Re2SSe3 (space group P-3m1) by vdW-DF-cx => volume 19.0 Å³/atom
CrC2 (space group P6/mmm, no. 191) by DFT (LDA) (remark: not the ground state; doubtful) => energy of formation 0.86 eV/atom
half-Heusler ScPtSn by DFT (PBEsol) => density of states within about 0.2 eV of the Fermi level 0.898 states/eV per atom, mean Fermi velocity 3.504 10⁵ m/s, Drude plasma energy (mean over directions) 4.155 eV, resistivity times mean free path, ρλ (mean over directions) 11.97 10⁻¹⁶ Ω m²
SrGe4O9 (space group C2, no. 5), in the unit cell of CaGe4O9 by HISS => theoretical smallest direct gap 6.690 eV
Sc3VO4Br4 (space group Fmm2, no. 42), at 1.5 gigapascals by rVV10 => net moment 0.17 μB/atom
Pt2P3N (space group P2_1, no. 4) by HISS => mean electron mass 0.49 m_e
Cs2HfCl4Br2 (space group I4/mmm, no. 139) by PET-OMAD-S (machine-learned potential) => energy of formation -2.00 eV/atom
NaRhTe2 (space group R-3m, no. 166) by DFT (PBEsol) => shear modulus (Hill average) 21.54 GPa, Young's modulus (Hill average) 55.70 GPa, elastic constant C11 105.8 GPa, elastic constant C12 36.73 GPa, elastic constant C13 27.36 GPa
Ga3AlP2As2 (space group Cm) by hybrid DFT (HSE06) => mean distance from Ga to its 4 nearest neighbours 2.419 Å
Cu4ZrS4 (space group I-42m, no. 121), ε_biax = +1.6% in the (110) plane, all other strains zero by hybrid DFT (HSE06) => theoretical smallest direct gap 2.925 eV
Nb6As5P (space group P-62m, no. 189), in the unit cell of Mo6As5P by DFT (PBEsol) => density of states within about 0.4 eV of the Fermi level 0.298 states/eV per atom
Mg6Pd2Ga (space group P-3m1) by DFT (PBEsol) => lowest optical phonon at the zone centre (negative if imaginary) 40.15 cm⁻¹